Ba3S2Se (P-3m1) | DFT (PBEsol) | electron band mass: 0.42 m_e
SrCa2Cd3O6 (C2/m) | r2SCAN+rVV10 | electron band mass: 0.30 m_e
tetragonal MgY<sub>2</sub>SnN<sub>4</sub> (No. 121) | r2SCAN meta-GGA | electron band mass: 0.28 m_e
tetragonal Sc<sub>2</sub>InY<sub>2</sub>N<sub>5</sub> (No. 107) | HSEsol | electron band mass: 0.27 m_e
trigonal SrAg<sub>2</sub>S<sub>2</sub> (No. 164) | WC | electron band mass: 0.13 m_e
triclinic ordered CuGa<sub>0.5</sub>Al<sub>0.5</sub>Se<sub>0.5</sub>S<sub>1.5</sub> (No. 1) | GAM | electron band mass: 0.21 m_e
orthorhombic SrYAuSe<sub>3</sub> (No. 63) | r2SCAN meta-GGA | electron band mass: 0.23 m_e
tetragonal Li<sub>2</sub>CaOS (No. 123) | r2SCAN meta-GGA | electron band mass: 0.46 m_e
trigonal Sn<sub>4</sub>TiS<sub>4</sub>Se<sub>6</sub> (No. 156) | MGGAC (remark: doubtful) | electron band mass: 0.53 m_e
orthorhombic magnesium molybdate (MgMoO<sub>4</sub>) (No. 63) | MS1 (remark: doubtful) | electron band mass: 3.17 m_e
trigonal SrSiSO<sub>6</sub> (No. 149) | DFT (PBEsol) | electron band mass: 0.62 m_e
triclinic ordered SrBr<sub>0.75</sub>Cl<sub>0.25</sub>I (No. 1) | r2SCAN+rVV10 (remark: doubtful) | electron band mass: 0.73 m_e